Calculated properties

Crystal	Space group	Method	K0 [GPa]
molybdenum pentoxide	Pmmn	r2SCAN+U	111
MgNiCo3O8	R-3m	r2SCAN+U	111
V2RuSi6	Fddd	DFT-r2SCAN	200
MnV11N6H2	Pm	DFT-r2SCAN	259
ScFe6Si6	P6/mmm	DFT-PBEsol	204
MoB2O6	Pmn21	DFT-r2SCAN	28
CdI2-type cobalt dioxide	-	r2SCAN+U	58
gallium niobate	I41/a	DFT-r2SCAN	221
Pr6CoBr10	P-1	r2SCAN+rVV10	19
Co2BeGe	P-6m2	DFT-r2SCAN	163
NaSrNb3Te3O18	P-3m1	DFT-PBEsol	97
Sc2SbSe	Pmmn	DFT-r2SCAN	75